Simulation summary

HSE06 run on RbTiSe2, film with its surfaces parallel to the (001) planes, around 8 Å in thickness, indices relative to the ordered structure's axes, outermost Se exchanged for Te finished: valence band maximum below the vacuum level = 5.23 eV
PBEsol run on Cd2Zn3S5 (space group C2), (100) surface, 17.6 Å film finished: valence band maximum below the vacuum level = 5.70 eV
HSE12 run on LaYO3 (space group P6/mmm), (10-11) surface, 4.0 Å film finished: valence band maximum below the vacuum level = 5.12 eV
TASK run on rhenium ditelluride, neutral vacant Te site (Va_Te) (site 3 of 4) in a sheet, 36 atoms/cell finished: valence band maximum below the vacuum level = 4.35 eV